DFT results

zinc-blende BN(110) covered by t-HfO2(100) was studied in r2SCAN+rVV10 with HSE06 band edges, where its band offset VBM(HfO2) − VBM(BN) equals -1.58 eV and its band offset CBM(HfO2) − CBM(BN) equals -1.07 eV.